Calculations on YF3 (P-3c1, trigonal) with DD-r2SCANH with spin-orbit coupling yield an offset of the lowest direct gap above the band gap computed with DD-r²SCANH of 0.00 eV.
With DD-r2SCANH with spin-orbit coupling, we obtain for LiGaTiGeO6 (P1, triclinic) an offset of the lowest direct gap above the band gap computed with DD-r²SCANH of 0.29 eV.